WRhO4 (Cmmm), fixed WCrO4 cell / GGA-PBEsol / density of states within about 0.4 eV of the Fermi energy: 0.252 states/eV per atom / maximum zone-centre phonon frequency ω_max of the modelled cell: 827.6 cm^-1
Rb2TiF6 (Fm-3m) / HSE06 hybrid DFT / theoretical lowest direct bandgap: 7.348 eV / median optical excitation energy: 15.54 eV
Ir2In2B (C2/m) / GGA-PBEsol / average volume per atom: 15.7 Å^3/atom
Pb2GeO4 (P1), fixed SnPb2O4 cell / HSE06 hybrid DFT / theoretical band gap Eg: 2.49 eV
Y2ZnGe3 (P-6m2) / r2SCAN meta-GGA / ρλ along the c-axis: 43.75 10⁻¹⁶ Ω m²
Co2NiAl3 (C2/m), -4.5% isotropic strain within the (001) plane / HSE06 hybrid DFT (remark: without LO-TO splitting) / highest optical phonon frequency at Γ: 461 cm^-1
ordered Sn0.5Ge1.5O3 (R3), P = 1.5 GPa / r²SCAN+rVV10 / minimum optical phonon frequency ω_min at the Γ point (imaginary modes negative): 132.9 cm^-1
VNO5 (P4/nmm) / evGW0@r²SCAN / theoretical band gap Eg: 3.48 eV
ordered In0.4Ga0.4Al0.2P (I-4m2) / HSE06 hybrid DFT (remark: doubtful: it includes the strain energy of another functional's geometry) / E_form: -0.47 eV per atom
Al3GaSe8 (P1) / r²SCAN+D3(BJ) / theoretical band gap Eg: 1.15 eV
Mg6LaHf (P4/mmm) / DFT-LDA / density of states within about 0.2 eV of the Fermi energy: 0.532 states/eV per atom
MnPb2 (I4/mcm) / HSE06 hybrid DFT / average volume per atom: 25.9 Å^3/atom